Simulation summary

compound & space group & functional & remark & energy of mixing from CoAl2 and NiAl2 in the Fm-3m structure [meV/atom] \\
\hline
Al8 Co1 Ni3 & #221 & DFT-r2SCAN & doubtful & -2.137 \\
Al4 Co1 Ni1 & #123 & DFT-r2SCAN & doubtful & -2.310 \\